Computed values

According to DFT (PBEsol), BiCu2AgF8 in I-4, #82 (-3.6% [110] uniaxial strain) has a strain energy per atom of 4.988 meV per atom and a stress along the uniaxial loading direction (positive for tension) of -2.408 GPa.
According to rVV10, C14H14N4O6 in P-1, #2 (-1.2% [010] uniaxial strain) has a strain energy per atom of 0.060 meV per atom and a stress along the uniaxial loading direction (positive for tension) of -0.174 GPa.
According to DFT (r2SCAN), MgHg2STe2 in I-4m2, #119 ((110)-plane biaxial strain: -1%) has a strain energy per atom of 0.789 meV per atom and a ⟨σ∥⟩ (tension positive) of -0.384 GPa.
At the PET-OMat-S (machine-learned potential) level, SiSn in Cm, #8 ((001)-plane biaxial strain: -1.5%) shows a strain energy per atom of 4.334 meV per atom and a ⟨σ∥⟩ (tension positive) of -1.564 GPa.
At the PET-OMat-S (machine-learned potential) level, B1 zinc monoxide (+0.75% [001] uniaxial strain) shows a strain energy per atom of 0.143 meV per atom and a stress along the uniaxial loading direction (positive for tension) of 0.653 GPa.
At the DFT (PBEsol) level, NaCl-type barium monosulfide ((111)-plane biaxial strain: +2.4%) shows a strain energy per atom of 7.713 meV per atom and a ⟨σ∥⟩ (tension positive) of 1.630 GPa.
At the PET-MAD-S 1.6+D3(BJ) (machine-learned potential) level, Hg5MgS2Te4 in P3m1, #156 ((0001)-plane biaxial strain: +1.2%) shows a strain energy per atom of 1.942 meV per atom and a ⟨σ∥⟩ (tension positive) of 0.833 GPa.
At the MS2 level, high-temperature hexagonal barium aluminum oxide (under uniaxial strain of +2.4% in the [0001] direction, other dimensions fixed) shows a strain energy per atom of 5.334 meV per atom and a stress along the uniaxial loading direction (positive for tension) of 5.078 GPa.
According to hybrid DFT (HSE06), D019 WCo3 in P63/mmc (+0.8% biaxial strain in the (10-10) plane) (remark: doubtful) has a strain energy per atom of 2.102 meV per atom and a ⟨σ∥⟩ (tension positive) of 3.223 GPa.
According to SevenNet-0 (machine-learned potential), OsTlBr6 in R-3m (-1.5% uniaxial strain along [11-20]) has a strain energy per atom of 0.090 meV per atom and a stress along the uniaxial loading direction (positive for tension) of -0.051 GPa.
According to N12, orthorhombic inverse perovskite Ca3SiO in Pnma, #62 ((010)-plane biaxial strain: +0.5%) (remark: doubtful) has a strain energy per atom of 0.263 meV per atom and a ⟨σ∥⟩ (tension positive) of 0.762 GPa.
According to hybrid DFT (HSE06), RuAl2 in I4/mmm (+1.5% biaxial strain in the (100) plane) has a strain energy per atom of 6.493 meV per atom and a ⟨σ∥⟩ (tension positive) of 5.211 GPa.
According to PET-OMat-S+D3(BJ) (machine-learned potential), Ag2SiSeTe2 in Cmc21 (+1.6% biaxial strain in the (100) plane, other dimensions held) has a strain energy per atom of 4.167 meV per atom and a ⟨σ∥⟩ (tension positive) of 1.489 GPa.
At the PBEsol+D3 level, La2AsN in P4/mmm, #123 (+2.4% [110] uniaxial strain) shows a strain energy per atom of 6.914 meV per atom and a stress along the uniaxial loading direction (positive for tension) of 3.923 GPa.
According to r²SCAN+D3(BJ), CuAu-ordered CuInS2 in P-4m2 (+0.8% biaxial strain in the (001) plane) has a strain energy per atom of 0.543 meV per atom and a ⟨σ∥⟩ (tension positive) of 0.616 GPa.
At the MACE-MPA-0 (machine-learned potential) level, Al2Ti in I41/amd, #141 ((100)-plane biaxial strain: -1.6%) shows a strain energy per atom of 5.097 meV per atom and a ⟨σ∥⟩ (tension positive) of -3.316 GPa.
At the MEAM (force field) level, Fe7Mn3 in P3m1 (+4.5% shear strain between [0001] and [11-20]) shows a strain energy per atom of 2.542 meV per atom and a σ_shear of 1.484 GPa.
According to MACE-MPA-0 (machine-learned potential), ZrSrSb in I4/mmm, #139 (+3.6% biaxial strain in (001), no Poisson relaxation) has a strain energy per atom of 26.57 meV per atom and a ⟨σ∥⟩ (tension positive) of 3.618 GPa.
According to PET-OMat-S (machine-learned potential), Zn4BeMgS6 in Cm, #8 (-1% [100] uniaxial strain) has a strain energy per atom of 0.511 meV per atom and a stress along the uniaxial loading direction (positive for tension) of -0.841 GPa.
According to PET-OMat-S (machine-learned potential), GaPd5Zr in P4/mmm, #123 (+2% [001] uniaxial strain) has a strain energy per atom of 2.441 meV per atom and a stress along the uniaxial loading direction (positive for tension) of 2.365 GPa.
According to MACE-MPA-0 (machine-learned potential), zirconium dodecaboride in Fm-3m, #225 ((001)-plane biaxial strain: +2%) has a strain energy per atom of 7.328 meV per atom and a ⟨σ∥⟩ (tension positive) of 7.435 GPa.
At the SevenNet-l3i5 (machine-learned potential) level, CoIr9Ru2 in P4/mmm, #123 ((100)-plane biaxial strain: -1%) shows a strain energy per atom of 3.156 meV per atom and a ⟨σ∥⟩ (tension positive) of -3.693 GPa.
At the DFT (PBEsol) level, pyrite-type palladium diselenide (shear strain of +1.8% between the [110] and [001] directions) shows a strain energy per atom of 0.253 meV per atom and a σ_shear of 0.300 GPa.
According to PET-OMat-S (machine-learned potential), Zr4YO10 in I4/m, #87 (shear strain of +4.5% between the [110] and [001] directions) has a strain energy per atom of 0.453 meV per atom and a σ_shear of 1.607 GPa.